Sr2ZnMoO6 (I4/m) was studied in r²SCAN, where its magnetic moment equals 0.00 μ_B/atom.
Ba2PbTiO6 (Fm-3m) was studied in HSE, where its magnetic moment equals 0.00 μ_B/atom.
Within r²SCAN, Fe12CuN4 (Im-3) is found to have a magnetic moment of 0.69 μ_B/atom.
Rb2PaTaSe6 (P63mc) was studied in GGA-PBEsol, where its magnetic moment equals 0.00 μ_B/atom.
K5NaO2Br2 (Amm2) was studied in r2SCAN+rVV10, where its magnetic moment equals 0.00 μ_B/atom.
Within r²SCAN, Ba3Y2O6 (I4/mmm) is found to have a magnetic moment of 0.00 μ_B/atom.
Within r²SCAN, Na2Bi (P-62c) is found to have a magnetic moment of 0.00 μ_B/atom.
Zr2As (I4/mmm) was studied in r²SCAN, where its magnetic moment equals 0.00 μ_B/atom.
KSi3AsSe5 (Cm) was studied in r²SCAN, where its magnetic moment equals 0.00 μ_B/atom.
titanite (CaTiSiO5) (C2/c) was studied in GGA-PBE, where its magnetic moment equals 0.00 μ_B/atom.
Within r²SCAN, VTc3Ru2Rh2 (Pmm2) is found to have a magnetic moment of 0.00 μ_B/atom.
Within GGA-PBEsol, Ta2WMo3P2 (Fmm2) is found to have a magnetic moment of 0.00 μ_B/atom.